First-principles data

compound  symmetry  case  functional  remark  result
rhombohedral AgF$_{6}$Na$_{2}$Tl  R3  pressure: 2.5 GPa  HSE  -  volume 14.6 Å³ per atom
orthorhombic BaCu$_{2}$S$_{4}$Ti  I222  pressure: 1.5 GPa  HSE  -  calculated band gap 1.58 eV
SrBi2S4  R-3m  -  rev-vdW-DF2  -  elastic constant C33 41.93 GPa; elastic constant C44 24.38 GPa; Poisson's ratio (Hill average) 0.242
tetragonal Al$_{3}$Cr$_{4}$  I4/mmm  -  r²SCAN  doubtful  volume 13.4 Å³ per atom
tetragonal Ga$_{5}$H$_{9}$  I4mm  pressure: 1 GPa  GW (G0W0 from PBEsol)  -  calculated smallest direct gap 3.875 eV; median energy of the optical transitions 6.814 eV
orthorhombic La$_{4}$NbSSe$_{2}$  Fmmm  with the lattice vectors of La$_{4}$SbSe$_{2}$S  r²SCAN  -  density of states within about 0.4 eV of the Fermi level 0.980 states/eV per atom
Mg2Al2Se5  P-3m1  at 1 GPa  DFT-LDA  -  calculated smallest direct gap 1.240 eV
cubic Fe$_{4}$IrTi  F-43m  -  vdW-DF-cx  -  net magnetic moment 1.11 μB per atom
RbClF  I4/mmm  -  GGA-PBEsol  -  mean electron effective mass 1.46 electron masses
IrPtRh4Ni2Al8  Imm2  -1.5% uniaxial strain along [001]  BEEF-vdW  -  density of states within about 0.4 eV of the Fermi level 0.472 states/eV per atom
NaNdO2  R-3m  -  GGA-PBEsol  -  calculated band gap 0.00 eV
tetragonal AlCaIrTi  P4$_{2}$22  -  GGA-PBEsol  -  energy relative to the F-43m order 99.32 meV/atom